With r²SCAN, we obtain for Sb2CrO2Te3 [I4/mmm, no. 139] (on the lattice of Sb2CrO2Se3) a density of states N(E) averaged over approximately E_F ± 0.2 eV of 0.403 states/eV per atom, a spin polarisation in the vicinity of the Fermi level of 30.91 % and a largest atomic spin magnetic moment of 3.063 μ_B.
With r²SCAN+SOC, we obtain for NbIrCo [P63/mmc, no. 194] (at 12 GPa) a density of states N(E) averaged over approximately E_F ± 0.2 eV of 0.698 states/eV per atom.
Calculations on VPt [P4/mmm] (+2% biaxial strain in the (001) plane, other dimensions held) with r²SCAN-L yield a density of states N(E) averaged over approximately E_F ± 0.2 eV of 0.846 states/eV per atom, a Fermi-surface average of v_F of 3.793 10⁵ m/s, a ΔE vs. the undeformed cell of 19.42 meV/atom and a mean biaxial stress (tension positive) of 10.49 GPa.
Calculations on ZrRhCuSn [F-43m, no. 216] with r²SCAN yield a density of states N(E) averaged over approximately E_F ± 0.2 eV of 0.257 states/eV per atom and a Fermi-surface average of v_F of 2.653 10⁵ m/s.
Calculations on Pt2CuIn [I4/mmm, no. 139] with OFR2 yield a density of states N(E) averaged over approximately E_F ± 0.2 eV of 0.281 states/eV per atom and a Fermi-surface average of v_F of 9.516 10⁵ m/s.
Calculations on Ag2CuAl [Imm2, no. 44] with DFT-LDA yield a density of states N(E) averaged over approximately E_F ± 0.2 eV of 0.280 states/eV per atom and a Fermi-surface average of v_F of 10.46 10⁵ m/s.
With SCAN+rVV10, we obtain for Ti3AgN [P63/mmc, no. 194] a density of states N(E) averaged over approximately E_F ± 0.2 eV of 0.777 states/eV per atom.
Calculations on RbWF6 [R-3, no. 148] with r²SCAN+rVV10 (remark: doubtful: the cells may be in different spin or electronic states, so their differences needn't come from the stated change) yield a density of states N(E) averaged over approximately E_F ± 0.2 eV of 1.902 states/eV per atom.
With optB86b-vdW, we obtain for BaNi3O4 [Cmmm, no. 65] a density of states N(E) averaged over approximately E_F ± 0.2 eV of 0.559 states/eV per atom, a spin polarisation in the vicinity of the Fermi level of -62.67 % and a largest atomic spin magnetic moment of 0.953 μ_B.
With GGA-PBEsol, we obtain for Ir2RhNi [I-4m2, no. 119] a density of states N(E) averaged over approximately E_F ± 0.2 eV of 1.216 states/eV per atom, a Fermi-surface average of v_F of 3.571 10⁵ m/s, a Hill-averaged shear modulus G_H of 175.2 GPa, a modulus of elasticity (Hill average) of 446.0 GPa, an elastic constant C11 of 482.8 GPa and an elastic constant C12 of 252.3 GPa.
With TM, we obtain for ZrTi2Ru [P4/mmm] a density of states N(E) averaged over approximately E_F ± 0.2 eV of 0.990 states/eV per atom and a Fermi-surface average of v_F of 3.144 10⁵ m/s.
With HSE, we obtain for CdIr2Ge2 [I4/mmm, no. 139] a density of states N(E) averaged over approximately E_F ± 0.2 eV of 0.240 states/eV per atom, an elastic constant C11 of 207.6 GPa, an elastic constant C12 of 153.7 GPa, an elastic constant C13 of 111.4 GPa, an elastic constant C33 of 244.7 GPa and an elastic constant C44 of -1.08 GPa.
With r²SCAN, we obtain for AgInSe2 [R-3m, no. 166] (-1.5% biaxial strain in the (11-20) plane) a density of states N(E) averaged over approximately E_F ± 0.2 eV of 0.212 states/eV per atom, a Fermi-surface average of v_F of 3.560 10⁵ m/s, a ΔE vs. the undeformed cell of 3.511 meV/atom and a mean biaxial stress (tension positive) of -1.687 GPa.
With r²SCAN+SOC, we obtain for Nb3N [P-6m2, no. 187] (on the lattice of Re3N) a density of states N(E) averaged over approximately E_F ± 0.2 eV of 0.716 states/eV per atom and a Fermi-surface average of v_F of 3.953 10⁵ m/s.
Calculations on Rh2CuPb [Fm-3m, no. 225] with vdW-DF-cx yield a density of states N(E) averaged over approximately E_F ± 0.2 eV of 0.403 states/eV per atom and a Fermi-surface average of v_F of 5.036 10⁵ m/s.
Calculations on WMoPt2 [Pmmm, no. 47] with LDA (VWN) yield a density of states N(E) averaged over approximately E_F ± 0.2 eV of 0.786 states/eV per atom and a Fermi-surface average of v_F of 3.779 10⁵ m/s.
Calculations on Zr3SiO [Cmcm] with HSE12 yield a density of states N(E) averaged over approximately E_F ± 0.2 eV of 0.228 states/eV per atom.
With BEEF-vdW, we obtain for YHfPt4Si2 [P-6m2, no. 187] (on the lattice of YHfPt4Ga2) a density of states N(E) averaged over approximately E_F ± 0.2 eV of 0.229 states/eV per atom.
With HSE, we obtain for hexagonal MoP (-3% biaxial strain in the (11-20) plane) a density of states N(E) averaged over approximately E_F ± 0.2 eV of 0.303 states/eV per atom, a Fermi-surface average of v_F of 7.566 10⁵ m/s, a ΔE vs. the undeformed cell of 43.95 meV/atom and a mean biaxial stress (tension positive) of -16.81 GPa.
Calculations on SrHfPd2 [P4/mmm, no. 123] with DFT-LDA yield a density of states N(E) averaged over approximately E_F ± 0.2 eV of 0.575 states/eV per atom and a Fermi-surface average of v_F of 4.598 10⁵ m/s.
With SG4, we obtain for SrMgPdSi2 [I-4m2] a density of states N(E) averaged over approximately E_F ± 0.2 eV of 0.316 states/eV per atom.
Calculations on MoSiC2 [R3m, no. 160] with TASK yield a density of states N(E) averaged over approximately E_F ± 0.2 eV of 0.335 states/eV per atom and a Fermi-surface average of v_F of 3.340 10⁵ m/s.
Calculations on TiRuSi [I4mm, no. 107] with r²SCAN yield a density of states N(E) averaged over approximately E_F ± 0.2 eV of 0.675 states/eV per atom, a Fermi-surface average of v_F of 2.599 10⁵ m/s, an orientationally averaged unscreened plasma frequency of 3.246 eV, an intraband plasma energy for polarisation parallel to the basal plane of 3.048 eV, a bare c-axis plasma frequency ω_p,c of 3.609 eV and a ρ × λ (directional average) of 16.36 10⁻¹⁶ Ω m².
With optB88-vdW, we obtain for Sn5Ge2Si3 [Imm2, no. 44] a density of states N(E) averaged over approximately E_F ± 0.2 eV of 0.113 states/eV per atom.
Calculations on Nb2SiP [P4mm, no. 99] with r²SCAN yield a density of states N(E) averaged over approximately E_F ± 0.2 eV of 0.477 states/eV per atom, a Fermi-surface average of v_F of 4.456 10⁵ m/s, an orientationally averaged unscreened plasma frequency of 4.428 eV, an intraband plasma energy for polarisation parallel to the basal plane of 5.169 eV, a bare c-axis plasma frequency ω_p,c of 2.323 eV and a ρ × λ (directional average) of 14.40 10⁻¹⁶ Ω m².
Calculations on DyWO4 [Cmmm] with PBEsol+U yield a density of states N(E) averaged over approximately E_F ± 0.2 eV of 0.164 states/eV per atom, a spin polarisation in the vicinity of the Fermi level of -72.57 % and a largest atomic spin magnetic moment of 4.908 μ_B.
Calculations on orthorhombic OsB2 [Pmmn, no. 59] (+2% biaxial strain in the (001) plane) with AM05 yield a density of states N(E) averaged over approximately E_F ± 0.2 eV of 0.214 states/eV per atom, a ΔE vs. the undeformed cell of 14.81 meV/atom and a mean biaxial stress (tension positive) of 12.75 GPa.
Calculations on A7 Sb (+0.5% biaxial strain in the (11-20) plane) with DFT-LDA (remark: doubtful: the k-mesh, or the interpolation on it, may be too coarse) yield a density of states N(E) averaged over approximately E_F ± 0.2 eV of 0.073 states/eV per atom.
Calculations on HfTiSe3Te [P3m1, no. 156] with r²SCAN+D3(BJ) yield a density of states N(E) averaged over approximately E_F ± 0.2 eV of 0.282 states/eV per atom, a Hill-averaged shear modulus G_H of 23.41 GPa, a modulus of elasticity (Hill average) of 56.84 GPa, an elastic constant C11 of 103.2 GPa, an elastic constant C12 of 21.12 GPa and an elastic constant C13 of 10.31 GPa.
With r²SCAN, we obtain for La2Pt4ZnAg3 [C222, no. 21] (+2% biaxial strain in the (100) plane) a density of states N(E) averaged over approximately E_F ± 0.2 eV of 0.326 states/eV per atom, a ΔE vs. the undeformed cell of 8.510 meV/atom and a mean biaxial stress (tension positive) of 3.223 GPa.
Calculations on YCo2P2 [I4/mmm, no. 139] (-0.8% biaxial strain in the (100) plane) with HSE yield a density of states N(E) averaged over approximately E_F ± 0.2 eV of 0.211 states/eV per atom, a spin polarisation in the vicinity of the Fermi level of 10.66 %, a largest atomic spin magnetic moment of 1.035 μ_B, a ΔE vs. the undeformed cell of 2.075 meV/atom and a mean biaxial stress (tension positive) of -3.074 GPa.
Calculations on CePdGa6 [P4/mmm, no. 123] with GGA-PBEsol (remark: doubtful) yield a density of states N(E) averaged over approximately E_F ± 0.2 eV of 1.010 states/eV per atom.